{"compound": "strontium cobalt silicide (SrCo2Si)", "space_group": "No. 166", "method": "DFT-r2SCAN", "log moment slope with log volume": 0.65, "hydrostatic bulk modulus [GPa]": 79.2}